r2SCAN+rVV10//rev-vdW-DF2 run on reaction Ta((CH3)3CN)(N(CH3)2)* → Ta(N(CH3)2)* + (CH3)3CN* on Si-terminated TaSi2(10-12) (remark: this method puts whole depositions too far uphill) finished: surface reaction energy ΔE, each adsorbate in its own cell = 0.43 eV
optB88-vdW//rev-vdW-DF2 run on loss of one I atom from adsorbed AlFI₂ to the surface, forming AlFI* and I*, on Al-terminated Al₃Ti(110) (remark: this method puts whole depositions too far uphill) finished: surface reaction energy ΔE, each adsorbate in its own cell = 0.17 eV
rev-vdW-DF2 on r2SCAN+rVV10 geometries run on amorphous SiN:H network in which H makes up 20% of the atoms (Si₄₄N₆₂H₂₆ cell), reaction Si-N + HBr → Si-Br + H-N of one molecule with one Si-N bond, a single typical 1.74 Å bond between the attacked Si (bound to 4 N) and the leaving N (bound to 3 Si, angles to the bond 116° and 126°) (remark: the same calculation in r2SCAN+rVV10 missed its lab check on reaction energies; the glass is a bond-switching model; the molecule splits at another bond first) finished: ΔE_rxn (vs. free molecule + empty glass, negative = favourable) = 1.29 eV
optB88-vdW//rev-vdW-DF2 run on surface reaction CH₃C(CH₃)OH_ads → CH₃C(CH₂)OH_ads + H_ads on single-crystal Cu(111) (remark: not checked against measurements) finished: surface reaction energy ΔE, each adsorbate in its own cell = -0.19 eV
optB88-vdW//rev-vdW-DF2 run on dissociation of adsorbed CH₃NCH₂ into adsorbed CH₃NCH and H on the Al/Rh-terminated RhAl(110) surface (remark: not checked against measurements) finished: surface reaction energy ΔE, each adsorbate in its own cell = -0.25 eV
rev-vdW-DF2//r2SCAN+rVV10 run on amorphous Al2O3 with 7.2 OH per nm², reaction O-[C4H12NSi]* + AlMe3 → O-AlMe2* + [C4H12NSi]Me (AlMe3 = trimethylaluminium) at a full inhibitor layer of bis(dimethylamino)dimethylsilane (bound by SiMe2(NMe2)2 + H* → SiC4H12N* + C2H7N; 1.8 per nm²), 1.11 nm² cell (remark: not checked against measurements; one patch of a glass that a learned potential made; the slab has a lower form) finished: reaction energy from the separated reactants to the adsorbed products = -0.54 eV, reaction energy from the separated reactants to the separated products = -0.06 eV
optB88-vdW//rev-vdW-DF2 run on loss of one H atom from adsorbed CH₃CH to the surface, forming CH₂CH* and H*, on Al-terminated Al₃Ta(110) (remark: not checked against measurements) finished: surface reaction energy ΔE, each adsorbate in its own cell = 0.74 eV
optB88-vdW//rev-vdW-DF2 run on dissociation of adsorbed CH₃C(CH₃)NCH into adsorbed CH₃C(CH₃)NC and H on the Ni/Si-terminated NiSi(111) surface (remark: not checked against measurements) finished: surface reaction energy ΔE, each adsorbate in its own cell = 0.12 eV
rev-vdW-DF2 run on splitting of adsorbed CN into adsorbed carbon and nitrogen atoms on the (0001) surface of ruthenium already carrying 5.9 nitrogen atoms per square nanometer, A = 1.02 nm² (remark: not checked against measurements) finished: surface reaction energy ΔE, each adsorbate in its own cell = 0.51 eV
HSE06-D3(BJ)//r2SCAN+rVV10 run on a-SiO₂ with an OH site density of 4.1 sites/nm², reaction [C2H3O2]* + Ru(tmm)(CO)3 → [C2H3O2]Ru(tmm)(CO)2* + CO (Ru(tmm)(CO)3 = tricarbonyl(trimethylenemethane)ruthenium) at a full inhibitor layer of acetic acid (bound by AcOH + OH* → C2H3O2* + H2O; 3.4 per nm²), less one molecule per cell,, supercell area of 1.45 nm² (remark: not checked against measurements; one patch of a glass that a learned potential made; the slab has a lower form) finished: reaction energy from the separated reactants to the adsorbed products = 0.75 eV, reaction energy from the separated reactants to the separated products = 0.95 eV
RPBE//rev-vdW-DF2 run on loss of one Cl atom from adsorbed SiH₃Cl to the surface, forming SiH₃* and Cl*, on Si-terminated NiSi₂(111) (remark: not checked against measurements) finished: surface reaction energy ΔE, each adsorbate in its own cell = -0.76 eV
r2SCAN+rVV10 run on GaN(0001), with three Cl for every four top Ga atoms, etch step *GaCl2 + *N + HF(g) + HF(g) → *GaCl2-F + *N-H + HF(g) (HF splitting its H-F bond over GaCl2 and N, with a second HF as the proton's relay), cell area 1.05 nm² (remark: not checked against measurements; other bonds change too; the polar slab has an unscreened field) finished: lowest reaction energy found among the sites, separated reactants to separated products = 0.31 eV
rev-vdW-DF2 run on the reaction MoO(CH3)* → MoO* + CH3* on Mo(110) (remark: this method puts whole depositions too far uphill) finished: surface reaction energy ΔE, each adsorbate in its own cell = 0.05 eV
r2SCAN+rVV10 run on amorphous phase of Si₂N₂O, reaction Si-N + HF → Si-F + H-N of one molecule with one Si-N bond, for one 1.76 Å bond chosen to give a low-energy product, with 2 O plus 2 N around the Si under attack and 3 Si around the leaving N, at 116° and 130° to the bond (remark: this method missed its lab check on reaction energies; a learned potential made the glass; the molecule splits at another bond first; the attacked bond doesn't fully break) finished: ΔE_rxn (vs. free molecule + empty glass, negative = favourable) = -1.53 eV
rev-vdW-DF2 run on dissociation of adsorbed CHNH into HCN* and H* on Si-terminated t-MoSi₂(112) (tetragonal) (remark: not checked against measurements; the surface itself rearranges) finished: surface reaction energy ΔE, each adsorbate in its own cell = -0.45 eV
r2SCAN+rVV10 run on amorphous Si3N4 with 4.3 NH2 and 4.3 NH per nm², reaction [C4H10O3Si]H* + Hf(NMe2)4 → [C4H10O3Si]Hf(NMe2)3* + HNMe2 (Hf(NMe2)4 = tetrakis(dimethylamido)hafnium) at a full inhibitor layer of butyltrihydroxysilane (bound by Si(nBu)(OH)3 + NH2* → SiC4H11O3* + NH3; 3.4 per nm²), less one molecule per cell,, 1.16 nm² cell (remark: not checked against measurements; its edge-sharing tetrahedra may be unusually reactive; one patch of a glass that a learned potential made; the reference layer relaxed to a lower form; the separated products may be too high; the slab has a lower form) finished: reaction energy from the separated reactants to the separated products = -1.19 eV
r2SCAN+rVV10 run on clean W(110) surface, reaction RuCpEt(CO)2 → Ru(C5H5)(CO)2* + Et* (RuCpEt(CO)2 = dicarbonyl(cyclopentadienyl)(ethyl)ruthenium), supercell area of 1.13 nm² (remark: not checked against measurements) finished: reaction energy from the separated reactants to the adsorbed products, with the surface annealed = -5.75 eV
optB88-vdW//r2SCAN+rVV10 run on a-TiO₂ with an OH site density of 4.1 sites/nm², reaction O-[C6H11]* + Ru(EtCp)2 → O-Ru(EtCp)* + [C6H11]EtCp (Ru(EtCp)2 = bis(ethylcyclopentadienyl)ruthenium) at a full inhibitor layer of 3-hexyne (bound by hexyne + H* → C6H11*; 2.7 per nm²), supercell area of 1.46 nm² (remark: not checked against measurements; one patch of a glass that a learned potential made; the separated products may be too high) finished: reaction energy from the separated reactants to the separated products = 1.81 eV
optB88-vdW//rev-vdW-DF2 run on the reaction CHC(CF3)O* → CC(CF3)O* + H* on Rh(211) (remark: not checked against measurements) finished: surface reaction energy ΔE, each adsorbate in its own cell = -0.54 eV
RPBE//rev-vdW-DF2 run on surface reaction CH₂C(O)CHC(C)O_ads → CC(O)CHCO_ads + CH₂_ads over Co(0001) (remark: not checked against measurements) finished: surface reaction energy ΔE, each adsorbate in its own cell = 0.57 eV
optB88-vdW//rev-vdW-DF2 run on CH₂* dissociation to CH* + H* on Si-terminated RhSi(011), a MnP-type structure indexed with b < a < c (remark: not checked against measurements) finished: surface reaction energy ΔE, each adsorbate in its own cell = 0.81 eV
rev-vdW-DF2 run on dissociation of adsorbed Al(CH₃)Cl into adsorbed Al(CH₃) and Cl on the Al/Ir-terminated IrAl(110) surface (remark: this method puts whole depositions too far uphill) finished: surface reaction energy ΔE, each adsorbate in its own cell = 0.10 eV
rev-vdW-DF2//r2SCAN+rVV10 run on H-covered 4H-SiC(0001) with bilayer steps, apart from the reacting sites, reaction SiH2(g) → SiH2* (addition to dangling bonds; the Si atom bridges the two sites) at an atom of a step's edge and the lower terrace's nearest (bare C and bare Si), surface supercell of 2.62 nm² (remark: not checked against measurements; a structure isn't fully relaxed) finished: E(product) − E(separated reactants) = -5.17 eV
rev-vdW-DF2//r2SCAN+rVV10 run on Cu₂O(100) with 5.6×10¹⁴ cm⁻² bridging OH (copper native oxide model), reaction HfCpCl3 → Hf(C5H5)Cl2* + Cl* (with one of the surface's OH pulled off it and onto the Hf, so that the unit has no bond to the surface; HfCpCl3 = trichloro(cyclopentadienyl)hafnium), supercell area of 1.43 nm² (remark: not checked against measurements; a product has no bond to the surface, and might desorb) finished: reaction energy from the separated reactants to the adsorbed products = -1.19 eV
r2SCAN+rVV10//rev-vdW-DF2 run on dissociation of adsorbed CH₃N into adsorbed CH₃ and N on the Al/Co-terminated CoAl(110) surface (remark: not checked against measurements; the slab's lower magnetic state isn't used) finished: surface reaction energy ΔE, each adsorbate in its own cell = -0.29 eV
r2SCAN+rVV10 run on Al(111) with a terrace H density of 3.6 per nm², etch step *AlH + *H → AlH2(g) (the Al is an adatom, and takes H from the terrace), cell area 1.10 nm² (remark: not checked against measurements; the open-shell product is less sure) finished: net reaction energy after product desorption = 1.75 eV, energy to desorb the gaseous product = 2.47 eV
optB88-vdW//rev-vdW-DF2 run on dissociation of adsorbed NH₃ into adsorbed NH₂ and H on the Hf/N-terminated HfN(100) surface (remark: not checked against measurements; the program warned about an electronic state) finished: surface reaction energy ΔE, each adsorbate in its own cell = -0.59 eV
r2SCAN+rVV10 run on Si0.5Ge0.5(100)-(2×1), with one H on each dimer atom, etch step (*Ge)2SiH2 + H(g) → (*Ge)SiH3 + *Ge• (H• breaking the Si-Ge back bond, from the Si side; once the site has reacted with 1 H2), at a site where one Si atom starts bonded to H at 1.49, H at 1.49, Ge at 2.38, Ge at 2.38 Å, 1.22 nm² cell (remark: not checked against measurements; one random arrangement of the alloy) finished: energy of the product relative to the separated reactants = -1.25 eV
RPBE//rev-vdW-DF2 run on reaction iPr-amd* → CH3CH(CH3)NC(CH3)NC(CH3)CH3* + H* on Ni-terminated δ-Ni2Si(100) (axes b < a < c), iPr-amd: N,N'-diisopropylacetamidinate (remark: not checked against measurements) finished: surface reaction energy ΔE, each adsorbate in its own cell = 0.17 eV
rev-vdW-DF2 run on surface reaction HCOO_ads → HCO_ads + O_ads on single-crystal Ni(111) (remark: not checked against measurements) finished: surface reaction energy ΔE, each adsorbate in its own cell = 0.29 eV
rev-vdW-DF2//r2SCAN+rVV10 run on clean TiN(100) surface, reaction RuO4 → RuO3* + O* at a full inhibitor layer of N,N-dimethylaniline (bound by PhNMe2 → C8H10N* + ½ H2; 2.2 per nm²), less one molecule per cell,, supercell area of 1.78 nm² (remark: not checked against measurements; its electronic state is in doubt; other bonds change too) finished: reaction energy from the separated reactants to the adsorbed products = -7.72 eV
rev-vdW-DF2//r2SCAN+rVV10 run on InN(10-10) clean surface, reaction Ge (adatom) + In (top layer) → Ge (top layer) + In (adatom) (an adatom's exchange into the top layer), surface supercell of 1.61 nm² (remark: not checked against measurements) finished: ΔE_rxn = -1.11 eV